We ran r2SCAN+rVV10 on the (0 0 1) tetragonal InTe₃ surface in P4/nmm, #129 and found that its work function is 4.87 eV.
We ran r2SCAN on orthorhombic PdTeO₄ in Cmmm, #65 and found that its energy of formation is -0.70 eV/atom.
We ran r2SCAN+D4 on the (1 0 0) monoclinic C₁₆H₁₇O₂N surface in P2₁, #4 and found that its surface energy is 0.12 J/m2.
When AgF2 in Cmc21 is calculated with r2SCAN, the shear modulus is 6 GPa and the Young's modulus is 17 GPa.
We ran r2SCAN on monoclinic Ba₂Sr₄Y₃W₆N₁₈ in C2/m, #12 and found that its energy of formation is -1.19 eV/atom.
When tetragonal Cu₁₆In₈Al₇ReS₃₂ in P4̄, #81 is calculated with HSE06, the energy of formation is -0.74 eV/atom.
When the (101̄3) hexagonal Ni₂TaSi surface in P6₃/mmc, #194 (NM calculation) is calculated with PBEsol, the surface energy is 2.74 J/m2.
We ran the study of doping limits (r2SCAN, against HSE06's band edges) on trigonal CdZn₃O₄ in P3m1, #156 and found that its n-type doping limit below the conduction-band bottom is -1.76 eV, its p-type doping limit above the valence-band top is 0.33 eV and its lower doping limit is -1.76 eV.
We ran G₀W₀@r2SCAN on monoclinic V₂W₂O₁₁ in C2/m, #12 and found that its calculated band gap by G0W0 is 2.34 eV.
We ran r2SCANh on monoclinic Cu₁₆Mg₇PtSi₈Se₂₄S₈ in Cm, #8 and found that its calculated band gap with spin-orbit coupling is 0.81 eV and its energy above competing phases is 30 meV/atom.
We ran r2SCAN+rVV10 on TlTeO4 in R-3m (remark: the magnetic order is undecided) and found that its largest atomic moment is 0.09 μB, its magnetisation is 0.04 T, its size of the spin polarisation at Fermi level is 73 % and its lead of parallel spins over the best other order is 3 meV per magnetic atom.
We ran r2SCAN+rVV10 on trigonal Na₂PdPtIn in P3m1, #156 and found that its bulk modulus is 52 GPa.